{"compound": "CuGa0.125B0.875S2", "space_group": "I-42d", "system": "random alloy", "method": "DFT-HSE06", "calculated bandgap bowing coefficient b [eV]": 0.07}
{"compound": "Ga(010)/LiAlO2(100) interface", "method": "r²SCAN+rVV10", "remark": "this method failed a lab check: a work of adhesion's change between two substrates", "work of interfacial separation per unit area [J m-2]": 0.70, "W_ad (capped at 2γ_metal) [J m-2]": 0.70}